First-principles data

europium cadmium zinc phosphide (EuCdZnP2) (space group P3m1) ((11-20) biaxial strain, ε = -1.5%) was studied in MACE-MPA-0 (machine-learned potential), where its volume equals 21.3 Å^3/atom. lead tin titanium oxide (Pb2SnTiO6) (space group Fm-3m) (external pressure of 3 GPa) was studied in DFT-PBEsol, where its bulk modulus equals 190 GPa. Within MACE-MPA-0 (machine-learned potential), gallium bismide (GaBi) (space group Pm-3m) is found to have an E_form of 0.09 eV/atom. Within DFT (LDA), In4PSb3 (space group Pmm2) is found to have a bulk modulus of 51 GPa.